Simulation summary

Li19Sc4RhGe8 in F-43m, cubic (spin polarisation off) was studied in r²SCAN, where its modulus of rigidity equals 33.3 GPa and its tensile modulus equals 81.8 GPa. Within r²SCAN, Li6Ba3Fe3Al3As8P in Pmmn, orthorhombic is found to have a modulus of rigidity of 36 GPa and a tensile modulus of 87 GPa. Within r²SCAN, Ti10FeSb5 in I422 is found to have a modulus of rigidity of 66 GPa and a tensile modulus of 168 GPa. Within r²SCAN, alpha-BiB3O6 is found to have a modulus of rigidity of 32 GPa and a tensile modulus of 79 GPa. Ti5Cu8Ga3 in Pm-3m, cubic was studied in PBEsol, where its modulus of rigidity equals 46 GPa and its tensile modulus equals 124 GPa. Zr4Sb2O13 in P1 was studied in r²SCAN, where its modulus of rigidity equals 71 GPa and its tensile modulus equals 184 GPa. NaAg2Fe5S9 in P21, monoclinic was studied in r²SCAN, where its modulus of rigidity equals 14 GPa and its tensile modulus equals 36 GPa. Within r2SCAN+U, Ni7O8 in P-3m1, trigonal is found to have a modulus of rigidity of 79 GPa and a tensile modulus of 209 GPa. Within r2SCAN+U, corundum-type Co2O3 is found to have a modulus of rigidity of 172 GPa and a tensile modulus of 428 GPa. Within PBEsol, Co3ZnAl2 in P4/mmm, tetragonal is found to have a modulus of rigidity of 117 GPa and a tensile modulus of 293 GPa. Sc4Ge4NO2F27 in P1, triclinic was studied in r2SCAN+rVV10, where its modulus of rigidity equals 28 GPa and its tensile modulus equals 72 GPa. Within r2SCAN+rVV10, CsNaMn2P2 in P4/nmm is found to have a modulus of rigidity of 25 GPa and a tensile modulus of 59 GPa. Within r²SCAN, FeBe2 in Fd-3m, cubic is found to have a modulus of rigidity of 153 GPa and a tensile modulus of 345 GPa. Cd2NiO3 in P-3m1, trigonal was studied in r2SCAN+U, where its modulus of rigidity equals 64 GPa and its tensile modulus equals 170 GPa. Within r2SCAN+rVV10, ZrOSe in R-3m, rhombohedral is found to have a modulus of rigidity of 32 GPa and a tensile modulus of 80 GPa. orthorhombic MoGe2 was studied in r²SCAN, where its modulus of rigidity equals 125 GPa and its tensile modulus equals 301 GPa. Ca2GaPN4 in I-4 was studied in r²SCAN, where its modulus of rigidity equals 65 GPa and its tensile modulus equals 168 GPa. Within r²SCAN, TiVAs2 in P-3m1, trigonal is found to have a modulus of rigidity of 66 GPa and a tensile modulus of 165 GPa. Within r²SCAN, CaYCo2C2 in P-4m2, tetragonal is found to have a modulus of rigidity of 59 GPa and a tensile modulus of 149 GPa. Li5Fe3Co2RuAs6 in Pmm2, orthorhombic was studied in r²SCAN, where its modulus of rigidity equals 29 GPa and its tensile modulus equals 72 GPa. Within r²SCAN, Fe5Ga in Cmmm, orthorhombic is found to have a modulus of rigidity of 60 GPa and a tensile modulus of 160 GPa. Sr2MgP2 in Cmc21, orthorhombic was studied in r2SCAN+rVV10, where its modulus of rigidity equals 31 GPa and its tensile modulus equals 78 GPa. Na3CrO4 in Pnma was studied in r2SCAN+U, where its modulus of rigidity equals 16 GPa and its tensile modulus equals 43 GPa. Within r²SCAN, CaMg2Ga2N4 in Cm, monoclinic is found to have a modulus of rigidity of 70 GPa and a tensile modulus of 177 GPa.